Q: What does PBEsol give for monoclinic Nb<sub>2</sub>Ni<sub>2</sub>Zn<sub>3</sub> in C2/m (under uniaxial strain of -2% in the [010] direction)?
A: The mean atomic volume is 13.7 A^3/atom.

Q: What does optPBE-vdW give for Mg2Y3 in P4/mmm (at 3 GPa) (remark: doubtful)?
A: The refractive index at 193 nm is 1.170.

Task: estimate the SOGGA result for triclinic CrPtF<sub>6</sub> in P-1 (treated as non-magnetic) (remark: doubtful: it includes the strain energy of another functional's geometry).
Answer: energy referenced to the state obtained from a ferromagnetic (FM) initial guess 1003 meV per Cr atom

Q: What does PET-OMat-S (machine-learned potential) give for tetragonal WPtNi<sub>2</sub>Ge<sub>2</sub> in P4mm?
A: The bulk modulus B is 190 GPa.

Q: What does PBEsol give for Lu3PBi2 in P-3m1 (-1.5% biaxial strain in the (0001) plane)?
A: The mean atomic volume is 25.2 A^3/atom.

Q: What does GFN1-xTB (tight binding) give for trigonal ZrW<sub>2</sub>Se<sub>8</sub> in P-3m1 (remark: without LO-TO splitting)?
A: The top zone-centre optical mode is 380 cm-1.

Q: What does vdW-DF-cx give for ScPt2Zn in P4/mmm?
A: The mean atomic volume is 15.7 A^3/atom.

Q: What does r2SCAN give for Zr5Se8 in R-3m?
A: The mean atomic volume is 24.0 A^3/atom.

Q: What does HSE06 give for monoclinic Ba<sub>3</sub>HfZr<sub>2</sub>P<sub>6</sub> in C2/m?
A: The formation energy from the elements is -1.30 eV/atom.

Q: What does r2SCAN give for Sc3Pd2Zn3Ga in P-6?
A: The mass per unit volume is 6.600 g/cc, the ⟨d<sub>NN</sub>⟩ is 2.668 angstrom, the a-axis lattice constant is 7.247 angstrom, the c is 3.394 angstrom and the average of the 12 shortest interatomic distances from the Zn site is 2.950 angstrom.

Task: estimate the MACE-MPA-0 (machine-learned potential) result for AlB2-type MnB2 in P6/mmm (remark: not the ground state; doubtful: it relaxed to a cell whose proportions differ from the given one's by over 8%).
Answer: elastic stiffness coefficient c<sub>44</sub> 191.7 GPa, ν<sub>VRH</sub> 0.221, v<sub>L</sub> (polycrystal) 8.936 km s⁻¹, speed of sound (shear waves, polycrystal) 5.350 km s⁻¹ and Debye characteristic temperature from elastic data 915.0 K
When it is measured, the Debye temperature is 630 K (calorimetric, low-temperature heat capacity).

Q: What does AM05 give for BaPbAl4Se4Te4 in C222 (remark: doubtful: it includes the strain energy of another functional's geometry)?
A: The formation energy from the elements is -0.80 eV/atom.

Q: What does rVV10 give for triclinic C<sub>10</sub>H<sub>6</sub>Se<sub>2</sub> in P-1 (under 0.5 GPa)?
A: The direction-averaged hole mass m<sub>h</sub> (harmonic mean) is 1.719 m0.

Q: What does HSE06 give for rhombohedral Nb<sub>3</sub>Mo<sub>3</sub>PbGe in R3?
A: The density of electronic states g(E) within roughly 0.2 eV on either side of the Fermi level is 0.328 states/eV per atom.

Q: What does optB86b-vdW give for cubic Pd<sub>3</sub>In in Fm-3m?
A: The density of electronic states g(E) within roughly 0.2 eV on either side of the Fermi level is 0.405 states/eV per atom and the average Fermi velocity is 6.629 10⁵ m/s.

Task: estimate the SCAN+rVV10 result for trigonal Li<sub>2</sub>Ti<sub>7</sub>Nb<sub>6</sub>O<sub>30</sub> in P3 (remark: doubtful).
Answer: direction-averaged hole mass m<sub>h</sub> (harmonic mean) 2.970 m0